Compound  Space group  Case  Functional  Result
Mo5Ti  P4/mmm  -1% uniaxial strain along [100]  GGA-PBE  lattice constant c 9.552 Å; crystallographic density Dx 9.274 g/cc; avg. NN distance rNN 2.722 Å; shortest bond length from Mo to its first coordination sphere 2.708 Å; maximum first-shell Mo–neighbour separation r_max 2.757 Å; average strain perpendicular to the loading direction 0.276 %
Ag5NiSn2  Pmm2  +1% uniaxial strain along [100]  DFT-LDA  length of lattice vector a 4.611 Å; b 5.698 Å; lattice constant c 5.074 Å; crystallographic density Dx 10.41 g/cc; avg. NN distance rNN 2.776 Å; shortest bond length from Ni to its first coordination sphere 2.703 Å